First-principles data

formula & symmetry & method & remark & E$_f$ [eV atom⁻¹] \\
\hline
Hf8Ru3Pd & P4/mmm & LDA & doubtful: it includes the strain energy of another functional's geometry & -0.47 \\